First-principles data

With GGA-PBE, we obtain for Li4BO2I3 (space group C2) a mass density of 2.95 g/cm³, a formation energy ΔEcp relative to the most competing phases of 52 meV/atom and an atomization energy per atom of 3.93 eV/atom.
With r²SCAN, we obtain for Lu2Sc3Cu5Ge5 (space group R3m) a mass density of 7.56 g/cm³, a formation energy ΔEcp relative to the most competing phases of 25 meV/atom, an atomization energy per atom of 4.66 eV/atom and a total density of states (TDOS) at EF of 0.13 per eV per atom.
With GGA-PBE, we obtain for Sr2MnPdSi (space group Cmcm, #63) a mass density of 4.85 g/cm³, a formation energy ΔEcp relative to the most competing phases of 83 meV/atom, an atomization energy per atom of 3.49 eV/atom and a total density of states (TDOS) at EF of 0.43 per eV per atom.
Calculations on LiZnF3 (space group Pnma) with GGA-PBEsol yield a mass density of 4.19 g/cm³.
Calculations on K2Mn2V9O17 (space group P1, #1) with r2SCAN+U yield a mass density of 4.12 g/cm³ and a formation energy ΔEcp relative to the most competing phases of 51 meV/atom.
Calculations on V2OF3 (space group P2_1, #4) with r2SCAN+U yield a mass density of 4.16 g/cm³.
In the lab, MgS (Fm-3m) shows a density of 2.68 g/cm³ (pycnometry) and a cohesive energy of 185 kcal/mol (298 K). With GGA-PBE, we obtain for wurtzite MgS (space group P6_3mc, #186) a mass density of 2.03 g/cm³, a formation energy ΔEcp relative to the most competing phases of 5 meV/atom and an atomization energy per atom of 3.72 eV/atom.
Calculations on NaLiGeO3 (space group Cm, #8) with r²SCAN yield a mass density of 3.33 g/cm³ and an atomization energy per atom of 4.50 eV/atom.
Calculations on Ta4C3Sb2 (space group P-3m1) (no spin) with r2SCAN+rVV10 yield a mass density of 11.87 g/cm³, an atomization energy per atom of 7.39 eV/atom and a total density of states (TDOS) at EF of 0.404 per eV per atom.
Calculations on calcite-type InBO3 (space group R-3c, #167) with r2SCAN+rVV10 yield a mass density of 5.54 g/cm³, a formation energy ΔEcp relative to the most competing phases of -93 meV/atom and an atomization energy per atom of 5.84 eV/atom.
Calculations on Ba2Pa2O7 (space group I4/mmm, #139) with r²SCAN yield a mass density of 6.67 g/cm³, a formation energy ΔEcp relative to the most competing phases of 111 meV/atom and an atomization energy per atom of 6.89 eV/atom.
With r²SCAN, we obtain for Hf2Re3Ir (space group P6_3/mmc, #194) a mass density of 18.10 g/cm³, a formation energy ΔEcp relative to the most competing phases of 64 meV/atom, an atomization energy per atom of 7.61 eV/atom and a total density of states (TDOS) at EF of 0.70 per eV per atom.
Calculations on RbCa(OH)3 (space group R3c, #161) with r2SCAN+rVV10 yield a mass density of 2.94 g/cm³, a formation energy ΔEcp relative to the most competing phases of 24 meV/atom and an atomization energy per atom of 4.13 eV/atom.
Calculations on Na2TcCl6 (space group R-3) with r2SCAN+rVV10 yield a mass density of 2.75 g/cm³ and an atomization energy per atom of 3.42 eV/atom.
With r²SCAN, we obtain for Mg3Mo2B6 (space group Cmmm, #65) a mass density of 4.78 g/cm³, an atomization energy per atom of 5.04 eV/atom and a total density of states (TDOS) at EF of 0.36 per eV per atom.
With rev-vdW-DF2, we obtain for tetragonal YOCl (space group P4/nmm) a mass density of 4.64 g/cm³ and a formation energy ΔEcp relative to the most competing phases of -102 meV/atom.